compound  space group  system  method  result
CIn<sub>2</sub>OTi<sub>4</sub>  P-3m1  N-on-C substitution (N<sub>C</sub>), substituted fraction x = 1/4  PBEsol+DMFT  largest lasting moment of a d shell in the paramagnet 0.252 μB; largest instantaneous moment of a d shell 1.632 μB
Br<sub>6</sub>In<sub>2</sub>KY  R3  -  DD-PBE0  calculated widest gap near the Fermi level 4.603 eV; calculated gap between filled and empty levels 4.603 eV